{"formula": "(011)-oriented Sc5Ga3 surface", "sg": "Pbam", "xc": "r2SCAN+rVV10", "specific surface energy [J/m^2]": 1.7}
{"formula": "(10-10)-oriented 2H delafossite CuCoO2 surface", "case": "non-spin-polarized", "xc": "r2SCAN+U+rVV10", "specific surface energy [J/m^2]": 1.7}
{"formula": "Ca2Pd6Sb", "sg": "C2/m", "xc": "r2SCAN meta-GGA", "volume per atom [Å3/atom]": 19}
{"formula": "ordered Hf0.8Ti0.2N", "sg": "R-3m", "case": "B interstitial", "xc": "r2SCAN meta-GGA", "remark": "with one N atom pushed out of its site", "binding energy of a single interstitial B atom [eV]": -2.91, "ΔV_rel(B_i) [Å3]": 12.9}
{"formula": "hafnium trisulphide", "sg": "P21/m", "xc": "G₀W₀@r2SCAN (with r2SCAN's spin-orbit coupling added)", "theoretical G0W0+SOC direct band gap [eV]": 2.38, "lowest direct bandgap relative to the fundamental bandgap (one-shot GW with spin-orbit interaction) [eV]": 0.03}
{"formula": "(021)-oriented K2Cu5Te5 surface", "sg": "Cmcm", "xc": "r2SCAN meta-GGA", "specific surface energy [J/m^2]": 0.2}
{"formula": "(100)-oriented zinc aluminate spinel surface", "xc": "r2SCAN+rVV10", "χ (semilocal DFT) [eV]": 1.79, "ionization potential (semilocal DFT) [eV]": 6.56}
{"formula": "CdAlSbTe", "sg": "Pmn21", "xc": "r2SCAN+rVV10", "bulk modulus B [GPa]": 49}
{"formula": "(001)-oriented KMgSbTe3 surface", "sg": "P21/m", "xc": "r2SCAN+rVV10", "specific surface energy [J/m^2]": 0.3}
{"formula": "(110)-oriented Sr16Co7InNb8O48 surface", "sg": "Fm-3m", "case": "non-spin-polarized", "xc": "r2SCAN+U", "specific surface energy [J/m^2]": 1.7}
{"formula": "(010)-oriented copper(II) metavanadate surface", "sg": "P-1", "xc": "r2SCAN+U", "remark": "perhaps lowered by a distortion", "specific surface energy [J/m^2]": 0.6}
{"formula": "(310)-oriented tetragonal pentavanadium trisilicide surface", "xc": "r2SCAN meta-GGA", "workfunction [eV]": 4.3}